DFT results

Compound & System & Method & Remark & Si 2p3/2 XPS peak position on a binding-energy scale zeroed at the adsorbate-free surface's vacuum level and calibrated with one measured line [eV] & ΔBE(Si 2p3/2) vs. the substrate peak [eV] \\
\hline
clean (100) surface of silicon with p(2×2) ordering of buckled dimers & surface Si atom (bonded to 3 Si, and to P of the adsorbate; 0.5 Å below the adsorbate-free surface's top heavy atom) beside intact adsorbed PH3, adsorbate coverage of 0.85 per nm² & PBEsol ΔSCF on r2SCAN+rVV10 geometries & its lab check passed, but had no case like this & 104.90 & 0.56 \\
OH-terminated α-cristobalite SiO$_2$(101) bearing 4.9 single Si–OH groups per square nanometer & surface Si atom (bonded to 3 O, and to Si of the adsorbate; 1.7 Å below the adsorbate-free surface's top heavy atom) beside reacted SiF2 (turned into F2HOSi (with OH from the slab, on Si)), adsorbate coverage of 0.61 per nm² & PBEsol ΔSCF on r2SCAN+rVV10 geometries & its lab check passed, but had no case like this; other products may be lower & 107.90 & -0.50 \\